{"formula": "TiMoTe4", "sg": "C2/m", "case": "two-dimensional (2D) nanosheet, layer number N = 1", "xc": "LDA", "DOS near EF (about ±0.2 eV) [states/eV per atom]": 0.672}
{"formula": "FeGe2", "sg": "I4/mcm", "case": "(101) surface, 9.4 Å film", "xc": "GGA-PBEsol", "remark": "not the ground state", "work function Φ [eV]": 4.51}
{"formula": "Hg2MnReO6", "sg": "Fm-3m", "xc": "optB88-vdW", "remark": "not the ground state", "magnetic moment per atom [μ_B/atom]": 0.40}
{"formula": "Ga4AlP4N", "sg": "Cm", "xc": "GGA-PBEsol", "heat of formation [eV/atom]": -0.38}
{"formula": "PbZnSSe(10-10)", "sg": "P63mc", "case": "10.2 Å thick film", "xc": "LDA", "remark": "doubtful: it includes the strain energy of another functional's geometry", "surface formation energy [J/m2]": 0.34}
{"formula": "VO2", "sg": "Pnma", "case": "neutral oxygen-site vacancy (2-fold site), 24 atoms/cell", "xc": "GGA-PBEsol", "remark": "doubtful: the moment doesn't fit the electron count, so bands are partly filled on this k-mesh", "net spin magnetization integrated over the cell [μ_B]": 9.777, "largest atomic spin magnetic moment [μ_B]": 1.655}
{"formula": "ZrHf5C2N4", "sg": "C2/m", "xc": "GGA-PBE", "cell volume per atom [Å³/atom]": 12.1}
{"formula": "CdHgPI", "sg": "Pmm2", "xc": "GGA-PBEsol", "lattice parameter a [Å]": 4.424, "b-axis lattice constant [Å]": 4.467, "c-axis length [Å]": 6.364}